Computed values

Task: estimate the PBEsol result for a neutral Cd monovacancy in wurtzite CdTe (36-atom cell, Te-rich).
Answer: E_f 1.7 eV

Q: What does PBE give for a (110)-oriented L10 PtNi surface (P4/mmm) (5.7 Å film)?
A: The DOS near EF (about ±0.2 eV) is 2.328 states/eV per atom.

Task: estimate the revPBE result for Ti2NbVSi8 (Pmm2).
Answer: DOS near EF (about ±0.4 eV) 0.430 states/eV per atom

Task: estimate the PBE result for a (100)-oriented ZrCuInBi surface (P4/nmm) (6.3 Å film).
Answer: average nearest-neighbor distance 2.865 Å, film thickness measured between the outermost atomic centers 4.652 Å and shortest nearest-neighbor distance 2.699 Å

Task: estimate the SevenNet-l3i5 (machine-learned potential) result for the (100) surface of LaFeSi (P4/nmm) (6.1 Å film).
Answer: surface energy 1.0 J/m^2

In experiments on bulk Re (phase not stated), the band gap is 0 eV (a metal, no gap).
Q: What does PBE give for a (0001)-oriented Re surface (P6_3/mmc) (4.5 Å film)?
A: The computed Eg is 0.0 eV.

Task: estimate the MACE-MPA-0 (machine-learned potential) result for a neutral As monovacancy (next to 3 Al and 1 Ga) in ordered Ga2.5Al0.5N2As (P3m1) (36-atom cell, from the pure elements).
Answer: E_f 0.5 eV

Task: estimate the MACE-MPA-0 (machine-learned potential) result for neutral H in an interstitial position in MgO (P4_2/mnm) (32-atom cell, Mg-rich).
Answer: E_f 1.1 eV

Q: What does SevenNet-l3i5 (machine-learned potential) give for ordered Mg0.5Cd0.5SnO3 (R3)?
A: The C44 is 42.88 GPa and the ν (Hill average) is 0.317.

Q: What does EAM (force field) give for a (11-20)-oriented FePtNi surface (P3m1) (4.0 Å film)?
A: The surface energy is 2.5 J/m^2.

Task: estimate the PBE result for a (11-20)-oriented PbSnSSe surface (R3m) (6.4 Å film).
Answer: ionisation energy 4.4 eV

Q: What does HSE06 give for ordered CdS0.5Se0.5 (P3m1)?
A: The computed largest Eg near the Fermi energy is 1.736 eV and the computed gap between the highest occupied and lowest unoccupied levels is 1.736 eV.